Simulation summary

Within r2SCAN+rVV10//rev-vdW-DF2, the reaction CH3CH* → CH3C* + H* on Mo(110) (remark: not checked against measurements) is found to have a reaction energy at infinite separation of the adsorbed species of -0.83 eV.
Within HSE06 hybrid DFT, H interstitial in amorphous In-Ga-Zn-O (In:Ga:Zn = 2:1:3) (mean of 8 sites, metal coordination of the hydroxyl O: 2 In + 1 Zn) (remark: a learned potential made the glass; not checked against measurements) is found to have a lowest single-hop barrier for proton transfer to another O, charge +1 of 0.53 eV.
Within r2SCAN meta-GGA, a single oxygen vacancy with an added NH unit near the amorphous HfO₂/amorphous In₂O₃ heterointerface (depth in a-HfO₂ = 2.0 Å, relative to interface 1) (remark: one site in one model; a lower structure may be missing; the passivant doesn't stay bonded at the defect; includes a wider rearrangement of the stack; not checked against measurements) is found to have a NH binding energy (positive = bound) vs. the free radical, charge state +2 before and after of 2.48 eV, a binding energy with respect to a gas-phase NH radical (positive when bound) for E_F at the valence band edge of amorphous In₂O₃ of 4.47 eV and a binding energy with respect to the gas-phase NH radical (positive when bound) for a Fermi level in the middle of the amorphous In₂O₃ band gap of 3.34 eV.
Within rev-vdW-DF2//PBE0-D3(BJ), the gas-phase reaction Al(acac)I2 → AlI2 + acac (acac: acetylacetonate) (remark: not checked against measurements) is found to have a ΔH_r(T = 298 K) of 528.9 kJ mol⁻¹.
C substituting for O in WO₃ [P2₁/c, monoclinic] (at the 4e position coordinated by 2 W atoms, mean bond length 1.97 Å, optimal growth conditions for incorporation, with C and O chemical potentials of 0 and -2.3 eV referenced to the pure elements) was studied in r2SCAN with HSE06 band edges (remark: a lower state may be missing; an unsure finite-size correction; not checked against measurements), where its E_form at the VBM (q = +6) equals -13.71 eV and its formation energy for E_F in the middle of the band gap equals -4.39 eV.
Within r2SCAN+rVV10, polar orthorhombic (Pca21) Hf0.5Zr0.5O2 with La on 6.25% of the cation sites and F on 3.12% of the anion sites (stress-free, one quasi-random Hf15Zr15La2O62F2 cell, uniform polarization reversal through the tetragonal structure) is found to have a V/N_cation at the transition state of 34.42 Å³ and a theoretical band gap (at the transition state) of 4.7 eV.
Within HSE06 on r2SCAN geometries, a Zn atom (neighbours O at 1.91, 1.94, 2.00 and 2.04 Å; nearest metal In at 3.05 Å; 4.03 Å from the defect) at interstitial H (charge 0; as H on metal; nearest metals Zn at 1.9 Å, In at 2.1 Å, In at 2.4 Å, Zn at 2.8 Å and In at 3.3 Å) in amorphous mixed oxide of indium, gallium and zinc in the atomic proportions 3:1:2 (remark: a learned potential made the glass; the structure isn't a minimum in HSE06; the isotropic part lacks core polarization; this form is never the stable one in HSE06) is found to have a Fermi contact term a_iso for ⁶⁷Zn of -3.7 MHz, a smallest-magnitude principal value of the ⁶⁷Zn hyperfine tensor of -0.9 MHz, a ⁶⁷Zn hyperfine tensor eigenvalue of second-largest magnitude of -4.4 MHz and a principal ⁶⁷Zn hyperfine coupling constant of largest magnitude of -5.7 MHz.
Within rev-vdW-DF2, the surface reaction SiCl₂I₂* → SiCl₂I* + I* on the Si-terminated MnP-type RhSi(011) surface (axes b < a < c) is found to have a d_TS(Si-I), breaking bond of 2.72 Å, a modulus of the imaginary harmonic frequency of the transition structure on a rigid slab of 36 cm-1, a net QTAIM charge on the adsorbate in the transition state of -0.19 e and a zero-point energy contribution to the forward activation barrier of -0.02 eV.
Within r2SCAN meta-GGA, an In atom (bonded to 6 O; 3.57 Å from the defect) at interstitial H (charge -1; as H on metal; nearest metals Ga at 1.7 Å, Ga at 1.8 Å, In at 2.7 Å, Zn at 3.0 Å and Ga at 3.3 Å) in amorphous mixed oxide of indium, gallium and zinc in the atomic proportions 2:1:2 (remark: not checked against measurements; a learned potential made the glass; usually not the lowest form at this charge; without the cell's charged background, about 0.2 eV higher per unit of positive charge; with the core hole its sign may differ) is found to have an In 1s binding energy shift without final-state effects, relative to the In average in the defect-free film of -0.26 eV and an initial-state In 1s core-level binding energy shift relative to the same atom in the defect-free structure of -0.09 eV.
Within transition-state theory on rev-vdW-DF2//r2SCAN+rVV10, the reaction Hf(NMe2)4 → HfC8H24N4(H)* (in which the surface's O-H bond parts, with what it took from the surface in brackets; Hf(NMe2)4 = tetrakis(dimethylamido)hafnium) at a full inhibitor layer of bis(dimethylamino)dimethylsilane (bound by SiMe2(NMe2)2 + H* → SiC4H12N* + C2H7N; 1.7 per nm²) on amorphous HfO2 with 6.7 OH per nm² (1.19 nm² cell, gas at 10 Pa) (remark: not checked against measurements; one patch of a glass that a learned potential made; with estimated vibrations) is found to have a log k (base 10, k in s⁻¹) for the surface reaction from the adsorbed state at 250 °C of 3.4.
bond cleavage in Ta(NH₂)Br₅* yielding Ta(NH₂)Br₄* + Br* on ε-TaN(10-11) terminated by N atoms was studied in rev-vdW-DF2 (remark: this method missed its lab check; no saddle, as the path falls straight to the products; a reactant or product has no intact minimum; further bonds break past the saddle), where its energy of the highest point on the proposed path relative to the adsorbed reactant equals 0.01 eV.
Within HSE06 on r2SCAN geometries, a Ga atom (neighbours O at 1.90, 1.90, 1.97 and 2.09 Å; H at 1.56 Å; nearest metal Ga at 2.92 Å; 1.56 Å from the defect) at interstitial H (charge -1; as H on metal; nearest metals Ga at 1.6 Å, Ga at 2.5 Å, Ga at 2.8 Å, Ga at 3.0 Å and Ga at 3.3 Å) in Ga-Zn-O in the amorphous phase (Ga:Zn at. ratio 5:1) (remark: such values missed their lab check; a learned potential made the glass; usually not the lowest form at this charge) is found to have a NQCC C_Q for Ga-71 of -28.2 MHz and an electric-field-gradient (EFG) asymmetry η of 0.65.
A Cl atom (bonded to Al, and to Cu of the surface) of intact adsorbed AlMe2Cl on clean Cu(111) (coverage 1.14 × 10¹⁴ cm⁻²) was studied in RPBE ΔSCF on r2SCAN+rVV10 geometries (remark: not checked against measurements), where its core-level Cl 2p3/2 binding-energy shift (relative to Cl bonded to Al in gaseous AlMe2Cl, after adding the adsorbate-free surface's work function) equals -2.17 eV.
A Mo substitutional in Si (charge -1, spin 1/2, about D2d symmetry, nucleus: Si with 3 Si at 2.35 to 2.36 Å and 1 Mo at 2.41 Å, 2.41 Å from the atom with the most spin, mean of 4 alike) was studied in HSE06 hybrid DFT, where its net spin within the atom's Voronoi cell equals -0.002 electrons, its s-orbital spin population in the atom's PAW sphere equals -0.005 electrons, its net p-electron spin within the atom's projector augmented-wave sphere equals -0.015 electrons and its d-projected spin magnetization within the atom's PAW sphere equals 0.006 electrons.
An O atom (bonded to 3 In and 1 Zn; 3.14 Å from the defect) at an O vacancy (charge 0; the missing O was bonded to 1 In and 2 Zn; nearest metals In at 1.7 Å, Zn at 1.7 Å, Zn at 2.6 Å, In at 3.5 Å and In at 3.6 Å) in In-Zn-O in the amorphous phase (In:Zn at. ratio 5:1) was studied in r2SCAN meta-GGA (remark: such values missed their lab check; a learned potential made the glass), where its ¹⁷O NMR quadrupolar coupling parameter C_Q equals -1.89 MHz and its electric-field-gradient (EFG) asymmetry η equals 0.57.
Within PBEsol on r2SCAN geometries, substitutional Ru on the Ta site in amorphous Ta₅₀C₂₅N₂₅ (arithmetic mean over sites) (remark: not checked against measurements; a learned potential made the glass; some hops end in hardly any well; sites were chosen for an easy hop of the host's atom) is found to have a migration barrier into a neighboring Ta vacancy of 0.96 eV and a ΔE_a vs Ta self-diffusion, vacancy hop (barrier difference − binding) of 0.15 eV.